Simulation summary

Crystal & Functional & Remark & Ti_Rh–V_Rh pair migration barrier along [1̄11] [eV] & Ti_Rh–V_Rh pair migration barrier along [14̄5] [eV] & Migration energy of the Ti interstitial or interstitialcy along [1̄11] [eV] & Migration energy of the Ti interstitial or interstitialcy along [14̄5] [eV] \\
\hline
Ti solute diffusion along the fcc-Rh Σ7 (321)/[1̄11] symmetric tilt GB & RPBE & the same calculation in r2SCAN missed its lab check & 0.84 & 0.93 & 1.23 & 1.23 \\